Calculated properties

Cl2NdO2Sm (P4mm) was studied in r2SCAN, where its nearest neighbours (Sm–O) equals 2.31 Å, its nearest neighbours (Nd–O) equals 2.34 Å, its nearest neighbours (Nd–Cl) equals 3.08 Å and its nearest neighbours (Sm–Cl) equals 3.09 Å.
Within r2SCAN, SrCa2Mg (P4mm) is found to have an interband ε2 (0.5 eV) of 44, an interband ε2 (0.75 eV) of 41, an interband ε2 (1 eV) of 18, an interband ε2 (1.25 eV) of 10, an interband ε2 (1.5 eV) of 6.1 and an interband ε2 (2 eV) of 4.3.
Mo2Rh9V (P4/mmm) was studied in r2SCAN, where its reflectance (450 nm) equals 74 %, its reflectance (550 nm) equals 75 %, its reflectance (633 nm) equals 72 % and its reflectance (650 nm) equals 71 %.
Within r2SCAN+U, IrNiO6Tl2 (C2/m) is found to have a largest spin moment within a sphere of 1.69 μB.
ThReI (R-3m) was studied in r2SCAN+rVV10, where its absorption of a small sphere in water (400 to 700 nm) equals 10 μm²/μm³ and its absorption of a small sphere in water (700 to 1350 nm) equals 5.3 μm²/μm³.
The 121Sb Mössbauer spectrum of AlSbSe3 (Cmc21) was studied in r2SCAN+rVV10, where its isomer shift against InSb (Sb) equals -7.24 mm/s, its quadrupole coupling (Sb) equals 1.38 mm/s, its field gradient Vzz (Sb) equals -3.16 ×10²¹ V/m² and its field gradient's asymmetry (Sb) equals 0.79.
Ag2AlCa6 (Immm) was studied in r2SCAN, where its formation energy equals -0.20 eV/atom.
Within r2SCAN, MoZn (I4/mmm) is found to have an interband ε2 (3 eV) of 18 and an interband ε2 (5 eV) of 12.